First-principles data

- silicon carbide (SiC) [#186], 4H polytype, in shear on (11-20) along [0001], other stresses relaxed: r²SCAN true shear stress τ at γ = 1.4% 2.42 GPa, true shear stress τ at γ = 3.5% 6.04 GPa, true shear stress τ at γ = 7% 12.0 GPa, true shear stress τ at γ = 10.5% 17.8 GPa, true shear stress τ at γ = 14% 23.3 GPa, true shear stress τ at γ = 17.5% 28.4 GPa
- reactant complex of the gas-phase ligand exchange ScCp2Cl + AlH3 → ScHCp2 + AlH2Cl, singlet: PW6B95-D3(BJ)//ωB97X-D3(BJ) (remark: not checked against measurements) H − H(separated reactants) at 298 K -84.2 kJ/mol
- the gas-phase ligand exchange RhF6 + AlCl3 → RhClF5 + AlCl2F: ωB97M-V//ωB97X-D3(BJ) (remark: not checked against measurements; a lower saddle may exist) transition-state enthalpy at 298 K (relative to the separated reactants, quartet path, step 2 of 2) -166.6 kJ/mol
- solid Al(C9H22N3Si)(Me)2 (C9H22N3Si has SMILES [CH2-][Si](C)(C)C1N(C)CN(C)CN1C), molecular crystal, space group P21/c, 4 formula units per primitive cell: rev-vdW-DF2 (remark: this method missed its lab check on differences between like compounds; this functional's sublimation energies depend on the pseudopotentials) electronic sublimation energy (no vibrational corrections) 113.9 kJ/mol, approximate solid-to-gas enthalpy change at 298 K (static energy change − 2RT) 108.9 kJ/mol, negative of the intermolecular lattice energy 116.0 kJ/mol, conformational energy change from the in-crystal to the relaxed gas-phase geometry -2.1 kJ/mol
- Ru(0001) slab with an ordered (2×2) overlayer of O adatoms in threefold hcp positions (¼ monolayer), surface Ru atom (bonded to 9 Ru, and to F of the adsorbate; 1.2 Å below the adsorbate-free surface's top heavy atom) beside reacted hexafluorobutadiene (split into F (on Ru) and C4F5 (on O and Ru)), coverage 0.99 per nm²: PBEsol ΔSCF on r2SCAN+rVV10 geometries (remark: its lab check passed, but had no case like this; other products may be lower) Ru 3d5/2 BE (vs. E<sub>F</sub>, one-point calibration to experiment) 279.74 eV, Ru 3d5/2 BE shift from the substrate signal -0.25 eV
- Al<sub>7</sub>BN<sub>8</sub> [#8], Zn<sub>i</sub>, an ordered alloy: G0W0 from r2SCAN + r2SCAN relaxation energies (remark: a lower state may be missing; the guest may have taken a host atom's site; the host's gap may be too narrow; not converged with the cell's size; not checked against measurements) (1+/2+) CTL above the VBM 3.20 eV, (0/1+) CTL above the VBM 3.66 eV
- amorphous SiO<sub>2</sub> with 4.1 OH/nm², reaction O-H* + O-SiPh(OMe)2* → (O)2SiPh(OMe)* + MeOH (later ligand exchange; following O-H* + SiPh(OMe)3 → O-SiPh(OMe)2* + MeOH; the grafted Si is bonded to one O of the surface), 1.45 nm² cell: transition-state theory on r2SCAN+rVV10 (remark: this method missed its lab check on barriers; a lower path may exist; may be largely strain; one patch of a glass that a learned potential made) log10 of the rate constant in s⁻¹ at 100 °C -10.6, log10 of the rate constant in s⁻¹ at 200 °C -5.8, log10 of the rate constant in s⁻¹ at 300 °C -2.7, log10 of the rate constant in s⁻¹ at 400 °C -0.5
- isolated system of one neutral silver atom and one neutral lutetium atom, lowest electronic state found, relative to the separate atoms: scalar-relativistic PBE0 (remark: not checked against measurements) energy relative to the separated atoms at R = 1.5 Å 24.53 eV, energy relative to the separated atoms at R = 1.6 Å 15.73 eV, energy relative to the separated atoms at R = 1.8 Å 6.063 eV, energy relative to the separated atoms at R = 2 Å 1.704 eV, energy relative to the separated atoms at R = 2.2 Å -0.349 eV, energy relative to the separated atoms at R = 2.4 Å -1.313 eV
- H-terminated Si<sub>0.5</sub>Ge<sub>0.5</sub>(100)-(2×1) (one H per dimer atom), C atom (in C4H9O; bonded to 3 H and C) of reacted butanal (turned into C4H9O (with H from the slab, on Si)), coverage 0.82 per nm²: r2SCAN ΔSCF on r2SCAN+rVV10 geometries (remark: not checked against measurements; one random arrangement of the alloy; other products may be lower) core-level C 1s binding-energy shift (relative to C bonded to 3 H and C in gaseous butanal) -1.37 eV, initial-state part of the C 1s shift (relative to C bonded to 3 H and C in gaseous butanal) -0.06 eV, final-state (screening) part of the C 1s shift (relative to C bonded to 3 H and C in gaseous butanal) -1.31 eV
- indium interstitial in amorphous Ru<sub>50</sub>Ta<sub>50</sub>, relaxed from the largest voids, mean over sites: r²SCAN (remark: not checked against measurements; a learned potential made the glass; some hops don't start from their lowest state) formation energy of the saddle-point configuration of the lowest-barrier hop, with μ_In = E(bulk In) 2.62 eV
- gas-phase dissociative ionization e⁻ + Ta(NtBu)F → TaF⁺ + NtBu + 2 e⁻: r2SCAN-D4//ωB97X-D3(BJ) (remark: not checked against measurements) reaction threshold energy from thermochemistry at 0 K 13.42 eV
- Si(100)-(2×1), with one H on each dimer atom, reaction Si-H* + Ge2H6 → Si-GeH2(GeH3)* + H2, 1.18 nm² cell: r2SCAN+rVV10 (remark: this method missed its lab check on barriers) activation barrier from the adsorbed state 2.33 eV, E<sub>TS</sub> − E(separated reactants) 1.98 eV
- bare W(110), reaction [C2H3O2]* + MoCl5 → Cl* + [C2H3O2]MoCl4* at a full inhibitor layer of acetic acid (bound by AcOH → C2H3O2* + ½ H2; 7.4 per nm²), 1.48 nm² cell: rev-vdW-DF2//r2SCAN+rVV10 (remark: not checked against measurements) E<sub>TS</sub> − E(separated reactants) 1.53 eV, energy of the adsorbed products relative to the separated reactants -0.28 eV
- surface-bound CCHC on (210)-oriented TiSi (silicon termination, axial lengths b < c < a): RPBE//rev-vdW-DF2 (remark: the same calculation in rev-vdW-DF2 missed its lab check) E<sub>form</sub> using CH<sub>4</sub> gas and H<sub>2</sub> gas as references 5.11 eV
- O vacancy near the amorphous HfO<sub>2</sub>/amorphous InGaZnO<sub>4</sub> interface, 2.6 Å into the amorphous InGaZnO4 from interface 2, total charge +1, reaction: H in the O vacancy → the vacancy + H on a nearby anion: r2SCAN + transition-state theory with a kT/h prefactor (remark: one path at one site in one model; not checked against measurements) log10(k<sub>forward</sub> [s⁻¹]), ZPE included, at 125 °C -6.8, log10(k<sub>forward</sub> [s⁻¹]), ZPE included, at 400 °C 1.5, common logarithm of the zero-point-corrected back-reaction rate in s⁻¹ at 125 °C -2.5, common logarithm of the zero-point-corrected back-reaction rate in s⁻¹ at 400 °C 4.0
- GeSi3 [P-4m2], Ir on Si's site, an ordered alloy, on the 1c site with 4 Si neighbours at a mean 2.36 Å: DD-RSH-CAM (remark: this method missed its lab check) highest thermodynamically stable charge state 1 e, lowest thermodynamically stable charge state -1 e
- reaction MoF<sub>4</sub>(NH<sub>2</sub>)⁺(g) → MoF<sub>3</sub>(NH<sub>2</sub>)⁺(g) + F(g): ωB97M-V//ωB97X-D3(BJ) (remark: not checked against measurements) ΔE<sub>diss</sub>(0 K) 3.20 eV
- breaking of the Mo-O bond in a cluster model of MoO<sub>3</sub>, MoO<sub>2</sub>(OH)-OMoO<sub>2</sub>OH, on reaction with HBr in the aqueous phase, 3 further explicit waters, etchant at 1 mol/L, its parts already together, a path on which the metal first binds the new group: ωB97M-V/SMD//B3LYP-D4 (remark: this method missed its lab check; the vibrations don't confirm a saddle; includes the metal's uptake of water; the metal may hold too few waters; forms with a further bridge, which can be much lower, were left out) free energy of the second transition state (Mo–O bond breaking) relative to the isolated reactants at 25 °C 51.6 kJ/mol
- nitrogen-on-oxygen substitutional defect in amorphous indium-gallium-zinc oxide (In:Ga:Zn molar ratio of 1:1:2), at an O site originally bonded to Ga at 1.84 Å, Ga at 1.88 Å, Zn at 1.97 Å, Fermi level at the conduction band minimum, against ½N2 and ½O2: HSE06 (relaxed in HSE06) (remark: a learned potential made the glass; not checked against measurements, and a related check on crystals missed; one site in one model; includes a lasting rearrangement of the glass) formation energy of the defect in the +1 charge state 4.73 eV
- Ga-Zn-O in the amorphous phase (Ga:Zn at. ratio 1:1), Ga atom (with a share of the trapped electrons; neighbours O at 1.83, 1.87 and 1.96 Å; nearest metal Ga at 2.48 Å; 2.41 Å from the defect) at an O vacancy holding one H (charge -1; as H on metal; the missing O was bonded to 2 Ga and 1 Zn; nearest metals Ga at 1.9 Å, Zn at 1.9 Å, Ga at 2.4 Å, Zn at 3.2 Å and Ga at 3.3 Å): r²SCAN (remark: a learned potential made the glass; metals trap two of the electrons, and in HSE06 such forms are almost never as stable as charge +1) gain ΔN<sub>s</sub> in sphere-integrated s-state occupation, referenced to the same atom in the defect-free system 0.07
- amorphous Si<sub>3</sub>N<sub>4</sub> with 4.3 NH<sub>2</sub> and 4.3 NH per 100 Å² of surface, tricarbonyl(trimethylenemethane)ruthenium adsorbed on a full inhibitor layer of trichloro(propyl)silane (bound by Si(nPr)Cl3 + H* → SiC3H7Cl2* + HCl; 2.6 per nm²), 1.16 nm² cell: rev-vdW-DF2//r2SCAN+rVV10 (remark: not checked against measurements; one patch of a glass that a learned potential made; the slab has a lower form) molecular ΔE<sub>ads</sub> (negative for binding) -0.55 eV
- the bcc Mo(001) / Si-terminated C11b MoSi2(001) junction, listed from the bottom up, strained by up to 0.8%, close-packed rows parallel: r²SCAN (remark: an idealized interface) interface plane spacing, Mo (lower) / MoSi<sub>2</sub> (upper) 1.10 angstrom, interfacial Mo-Si bond length (shortest), lower Mo and upper MoSi<sub>2</sub> 2.50 angstrom, shortest Mo-Mo distance (between the lower Mo and the upper MoSi2) 3.35 Å
- gas-phase reaction Hf(CH3O)(MeCp)2(CH3) + Si(NH2)4 → Hf(NHSi(NH2)3)(MeCp)2(CH3) + CH3OH, second reactant: a molecular model of an amino group; surface modeled: silicon nitride: transition-state theory with Eckart tunneling on ωB97M-V//ωB97X-D3(BJ) (remark: not checked against measurements) log10 of the high-pressure-limit rate constant (cm³ molecule⁻¹ s⁻¹) at 100 °C -25.2, log10 of the high-pressure-limit rate constant (cm³ molecule⁻¹ s⁻¹) at 200 °C -23.4, log10 of the high-pressure-limit rate constant (cm³ molecule⁻¹ s⁻¹) at 300 °C -22.2, log10 of the high-pressure-limit rate constant (cm³ molecule⁻¹ s⁻¹) at 400 °C -21.4
- SF<sub>6</sub> adsorbed on hydroxylated rutile SnO<sub>2</sub>(110), with 4.7 terminal OH and 4.7 bridging OH per nm², coverage 0.78 per nm², intact: r2SCAN+rVV10 Bader charge on the adsorbate (net, positive for electron loss) -0.02 e, ΔE<sub>vac</sub> on adsorption 0.00 eV
- gas-phase reaction Al(C2H5)2Cl → Al(C2H5)(CH2)Cl + CH3: a collision-limit estimate on r2SCAN-D4//PBE0-D3(BJ) with Lindemann falloff (remark: not checked against measurements) log k upper limit (base 10, k in s⁻¹) at 300 °C and 100 Pa N<sub>2</sub> -9.3
- La on W's site in free-standing monolayer 2H-WS2: dielectric-dependent range-separated hybrid r2SCAN (remark: a further charge may be stable) q<sub>max</sub> (stable charge states) 1 e, minimum stable charge state -2 e
- copper (Cu) [#225], pair of substitutional Al and F atoms on the Cu sublattice, 108-site supercell: r²SCAN (remark: not checked against measurements; only an order of magnitude, with no vibrational entropy) log10 of the equilibrium association constant K = [XY]/([X][Y]) in dilute solution at 100 °C (pair and free-solute concentrations per host atom) 5.8, log10 of the equilibrium association constant K = [XY]/([X][Y]) in dilute solution at 400 °C (pair and free-solute concentrations per host atom) 3.1
- Cl-atom loss on electron ionization of gaseous Al(GeH<sub>3</sub>)Cl<sub>2</sub> (products: Al(GeH<sub>3</sub>)Cl⁺ + Cl + 2 e⁻): r2SCAN-D4//ωB97X-D3(BJ) (remark: not checked against measurements) reaction threshold energy from thermochemistry at 0 K 11.85 eV
- N<sub>2</sub>* → 2 N* on Al/Ir-terminated IrAl(110): harmonic transition-state theory on RPBE//rev-vdW-DF2 (remark: a much lower path may exist) log₁₀ of the forward rate constant k<sub>f</sub> (s⁻¹) at 200 °C -23.0, log₁₀ of the forward rate constant k<sub>f</sub> (s⁻¹) at 300 °C -16.9, log₁₀ of the forward rate constant k<sub>f</sub> (s⁻¹) at 400 °C -12.6, log10 k<sub>b</sub> (s⁻¹ per site, unit coverages) at 300 °C -4.0, log10 of the reactive sticking probability at 300 °C -31.1
- rock-salt TiC [Fm-3m], interstitial H, in the lowest form on its migration path: r²SCAN (remark: not checked against measurements) lowest eigenvalue of the elastic dipole tensor (positive for lattice expansion) 2.1 eV, second-largest principal component of the elastic dipole tensor (positive if the defect expands the lattice) 5.4 eV, elastic dipole tensor, max. principal value (> 0 for expansion) 5.4 eV
- gas-phase oxidative addition Rh(C2H4)Cp + CH3CH2I → Rh(C2H4)(C2H5)CpI: ωB97M-V//ωB97X-D3(BJ) Eckart κ(T) for the highest transition state at T = 100 °C 1.1, Eckart κ(T) for the highest transition state at T = 200 °C 1.1, Eckart κ(T) for the highest transition state at T = 300 °C 1, Eckart κ(T) for the highest transition state at T = 400 °C 1
- sapphire (aluminum oxide), Cu<sub>i</sub>, in its lowest form at each charge: HSE (remark: not checked against measurements) relaxation volume of the defect with charge +3, electron chemical potential at the VBM 14.3 Å³, relaxation volume at charge +3, Fermi level at the bottom of the conduction band 38.9 Å³